First-principles data

formula	space group	system	method	remark	Eb (positive if bound) [eV]
Cu	Fm-3m	Ru-Cl pair (Ru on Cu's site and Cl on Cu's site), 108-site supercell, 3.86 Å apart, on lattice sites 3.57 Å apart, sharing 4 host neighbours	RPBE on rescaled r²SCAN geometries	the same calculation in r2SCAN missed its lab check on indium's pairs in Cu and Ag; the interaction reaches far, so further shells and periodic images may matter; may not be converged with the k-mesh	-0.031